compound & case & method & remark & result \\
\hline
a-InGaZnO4 & In atom (neighbours O at 2.09, 2.11, 2.14, 2.20, 2.23 and 2.37 Å; nearest metal In at 3.02 Å; 4.89 Å from the defect) at an O vacancy (charge +1; the missing O was bonded to 1 Ga and 2 Zn; nearest metals Zn at 1.8 Å, Zn at 2.6 Å, Ga at 3.5 Å, Zn at 3.6 Å and Zn at 3.6 Å) & r²SCAN & a learned potential made the glass; it may ionize in a larger cell; this form is never the stable one in HSE06 & s-orbital spin population in the atom's PAW sphere 0.001 electrons; p-orbital spin population in the atom's PAW sphere 0.001 electrons; local d spin magnetization in the PAW sphere 0.000 electrons \\
indium zinc oxide (amorphous, 1 In per 1 Zn) & In atom (neighbours O at 2.12, 2.12, 2.16, 2.17 and 2.19 Å; nearest metal Zn at 2.99 Å; 4.8 Å from the defect) at an O vacancy (charge +1; the missing O was bonded to 3 In and 1 Zn; nearest metals Zn at 1.8 Å, In at 2.1 Å, In at 2.1 Å, In at 2.9 Å and In at 3.1 Å) & r²SCAN & a learned potential made the glass; it may ionize in a larger cell; this form is never the stable one in HSE06 & s-orbital spin population in the atom's PAW sphere 0.003 electrons; p-orbital spin population in the atom's PAW sphere 0.001 electrons; local d spin magnetization in the PAW sphere 0.000 electrons \\
amorphous Ga-Zn oxide (Ga:Zn = 1:1) & H atom (neighbours Ga at 1.61 Å (which has 3 O), Zn at 1.86 Å (3 O); nearest O at 2.63 and 2.66 Å) at an O vacancy holding one H (charge 0; as H on metal; the missing O was bonded to 2 Ga and 2 Zn; nearest metals Ga at 1.8 Å, Ga at 1.8 Å, Zn at 2.3 Å, Zn at 2.3 Å and Zn at 3.5 Å) & r²SCAN & a learned potential made the glass; this form is never the stable one in HSE06 & s-orbital spin population in the atom's PAW sphere 0.020 electrons \\
a-In–Ga–Zn–O with cation ratio In:Ga:Zn = 3:1:2 & In atom (neighbours O at 2.08, 2.12, 2.15, 2.16 and 2.24 Å; nearest metal Zn at 3.17 Å; 2.75 Å from the defect) at interstitial H (charge 0; as H on metal; nearest metals Zn at 1.8 Å, In at 2.3 Å, In at 2.8 Å, Zn at 3.0 Å and Ga at 3.1 Å) & r²SCAN & a learned potential made the glass; the structure isn't a minimum in HSE06; this form is never the stable one in HSE06 & s-orbital spin population in the atom's PAW sphere -0.003 electrons; p-orbital spin population in the atom's PAW sphere -0.003 electrons; local d spin magnetization in the PAW sphere -0.001 electrons \\
a-In–Ga–Zn–O with cation ratio In:Ga:Zn = 1:1:2 & In atom (neighbours O at 2.05, 2.12, 2.16, 2.24, 2.25 and 2.33 Å; nearest metal Zn at 3.01 Å; 4.72 Å from the defect) at an O vacancy holding two H (charge +1; as H2; the missing O was bonded to 2 In and 2 Zn; nearest metals In at 2.1 Å, Zn at 2.3 Å, In at 2.6 Å, Zn at 3.0 Å and Ga at 3.4 Å) & r²SCAN & a learned potential made the glass; it may ionize in a larger cell; this form is never the stable one in HSE06 & s-orbital spin population in the atom's PAW sphere 0.006 electrons; p-orbital spin population in the atom's PAW sphere 0.002 electrons; local d spin magnetization in the PAW sphere 0.001 electrons \\
gallium zinc oxide (amorphous, 1 Ga per 2 Zn) & Zn atom (neighbours O at 1.87, 1.94 and 1.95 Å; nearest metal Zn at 2.98 Å; 2.09 Å from the defect) at an O vacancy (charge +1; the missing O was bonded to 1 Ga and 3 Zn; nearest metals Ga at 2.0 Å, Zn at 2.1 Å, Zn at 2.3 Å, Zn at 2.4 Å and Zn at 3.5 Å) & HSE06 on r²SCAN geometries & a learned potential made the glass; this form is never the stable one in HSE06 & s-orbital spin population in the atom's PAW sphere 0.010 electrons; p-orbital spin population in the atom's PAW sphere 0.015 electrons; local d spin magnetization in the PAW sphere 0.009 electrons \\
indium gallium oxide (amorphous, 2 In per 1 Ga) & O atom (neighbours Ga at 1.86 Å (which has 4 O), Ga at 1.91 Å (5 O), In at 2.32 Å (6 O); 2.77 Å from the defect) at an O vacancy (charge +1; the missing O was bonded to 2 In and 2 Ga; nearest metals Ga at 1.8 Å, Ga at 1.9 Å, In at 2.6 Å, In at 2.9 Å and Ga at 3.4 Å) & HSE06 on r²SCAN geometries & a learned potential made the glass; this form is never the stable one in HSE06 & s-orbital spin population in the atom's PAW sphere 0.004 electrons; p-orbital spin population in the atom's PAW sphere 0.048 electrons \\
indium zinc oxide (amorphous, 1 In per 3 Zn) & In atom (neighbours O at 2.07, 2.16, 2.19, 2.21 and 2.24 Å; nearest metal Zn at 2.93 Å; 2.05 Å from the defect) at an O vacancy (charge +1; the missing O was bonded to 1 In and 3 Zn; nearest metals Zn at 1.6 Å, In at 2.1 Å, Zn at 2.1 Å, Zn at 2.5 Å and Zn at 3.1 Å) & HSE06 on r²SCAN geometries & a learned potential made the glass; it may ionize in a larger cell; this form is never the stable one in HSE06 & s-orbital spin population in the atom's PAW sphere 0.011 electrons; p-orbital spin population in the atom's PAW sphere 0.003 electrons; local d spin magnetization in the PAW sphere 0.002 electrons \\
gallium zinc oxide (amorphous, 5 Ga per 1 Zn) & Zn atom (neighbours O at 1.96, 1.96, 2.00 and 2.12 Å; H at 1.93 Å; nearest metal Ga at 2.83 Å; 1.93 Å from the defect) at interstitial H (charge 0; as H on metal; nearest metals Zn at 1.9 Å, Ga at 2.2 Å, Ga at 2.8 Å, Ga at 2.9 Å and Ga at 3.0 Å) & r²SCAN & a learned potential made the glass; this form is never the stable one in HSE06 & s-orbital spin population in the atom's PAW sphere -0.008 electrons; p-orbital spin population in the atom's PAW sphere -0.002 electrons; local d spin magnetization in the PAW sphere 0.036 electrons \\
amorphous In-Ga-Zn oxide (In:Ga:Zn = 1:4:1) & O atom (neighbours Ga at 1.88 Å (which has 5 O), Ga at 1.89 Å (4 O), Ga at 1.90 Å (3 O); 2.93 Å from the defect) at an O vacancy (charge +1; the missing O was bonded to 1 In and 2 Ga; nearest metals Ga at 1.8 Å, Ga at 2.0 Å, In at 3.1 Å, Ga at 3.2 Å and Zn at 3.3 Å) & HSE06 on r²SCAN geometries & a learned potential made the glass; this form is never the stable one in HSE06 & s-orbital spin population in the atom's PAW sphere 0.007 electrons; p-orbital spin population in the atom's PAW sphere 0.038 electrons \\
a-Ga2O3 & O atom (neighbours Ga at 1.86 Å (which has 5 O), Ga at 1.90 Å (4 O), Ga at 1.95 Å (4 O); 2.54 Å from the defect) at interstitial H (charge 0; as H on metal; nearest metals Ga at 1.8 Å, Ga at 2.3 Å, Ga at 2.7 Å, Ga at 3.0 Å and Ga at 3.0 Å) & LAK on r²SCAN geometries & a learned potential made the glass; this form is never the stable one in HSE06 & s-orbital spin population in the atom's PAW sphere 0.005 electrons; p-orbital spin population in the atom's PAW sphere 0.042 electrons \\
a-In–Ga–Zn–O with cation ratio In:Ga:Zn = 4:2:3 & Zn atom (neighbours O at 1.97, 1.98, 2.13 and 2.27 Å; nearest metal In at 3.04 Å; 2.03 Å from the defect) at an O vacancy (charge +1; the missing O was bonded to 3 In and 1 Zn; nearest metals Zn at 2.0 Å, In at 2.1 Å, In at 2.5 Å, In at 3.0 Å and Zn at 3.6 Å) & r²SCAN & a learned potential made the glass; it may ionize in a larger cell; this form is never the stable one in HSE06 & s-orbital spin population in the atom's PAW sphere 0.024 electrons; p-orbital spin population in the atom's PAW sphere 0.014 electrons; local d spin magnetization in the PAW sphere 0.002 electrons \\
indium gallium oxide (amorphous, 1 In per 2 Ga) & Ga atom (neighbours O at 1.81, 1.85 and 1.89 Å; nearest metal Ga at 2.86 Å; 1.91 Å from the defect) with the most spin in its sphere at an O vacancy (charge +1; the missing O was bonded to 2 In and 1 Ga; nearest metals Ga at 1.9 Å, In at 2.1 Å, In at 2.7 Å, Ga at 3.5 Å and Ga at 3.5 Å) & r²SCAN & a learned potential made the glass; this form is never the stable one in HSE06 & s-orbital spin population in the atom's PAW sphere 0.067 electrons; p-orbital spin population in the atom's PAW sphere 0.094 electrons; local d spin magnetization in the PAW sphere 0.004 electrons \\
a-In–Ga–Zn–O with cation ratio In:Ga:Zn = 1:1:4 & Zn atom (neighbours O at 1.99, 2.00, 2.07 and 2.16 Å; H at 1.87 Å; nearest metal Zn at 2.99 Å; 1.87 Å from the defect) at an O vacancy holding two H (charge +1; as two H on metals; the missing O was bonded to 2 In and 2 Zn; nearest metals Zn at 2.0 Å, In at 2.0 Å, Zn at 2.2 Å, In at 2.9 Å and Ga at 3.0 Å) & r²SCAN & a learned potential made the glass; the structure isn't a minimum in HSE06; this form is never the stable one in HSE06 & s-orbital spin population in the atom's PAW sphere -0.003 electrons; p-orbital spin population in the atom's PAW sphere 0.009 electrons; local d spin magnetization in the PAW sphere 0.035 electrons \\
a-In–Ga–Zn–O with cation ratio In:Ga:Zn = 2:1:3 & In atom (neighbours O at 2.11, 2.13, 2.16, 2.19 and 2.19 Å; nearest metal Zn at 2.93 Å; 2.36 Å from the defect) at an O vacancy (charge +1; the missing O was bonded to 2 In and 2 Zn; nearest metals In at 1.9 Å, Zn at 2.1 Å, In at 2.4 Å, Zn at 2.5 Å and Zn at 3.5 Å) & r²SCAN & a learned potential made the glass; this form is never the stable one in HSE06 & s-orbital spin population in the atom's PAW sphere 0.002 electrons; p-orbital spin population in the atom's PAW sphere 0.003 electrons; local d spin magnetization in the PAW sphere 0.003 electrons \\
gallium zinc oxide (amorphous, 1 Ga per 5 Zn) & Zn atom (neighbours O at 1.89, 1.97 and 2.04 Å; nearest metal Ga at 2.61 Å; 2.54 Å from the defect) at an O vacancy holding one H (charge 0; as H on metal; the missing O was bonded to 2 Ga and 1 Zn; nearest metals Ga at 1.9 Å, Ga at 2.0 Å, Ga at 2.5 Å, Zn at 2.5 Å and Zn at 3.1 Å) & LAK on r²SCAN geometries & a learned potential made the glass; this form is never the stable one in HSE06 & s-orbital spin population in the atom's PAW sphere 0.023 electrons; p-orbital spin population in the atom's PAW sphere 0.027 electrons; local d spin magnetization in the PAW sphere 0.033 electrons \\